Calculations on Y substituting for La in La2SnI2 in R-3m (1 in 14) with r2SCAN+D3(BJ) yield a substitution energy of 0.28 eV.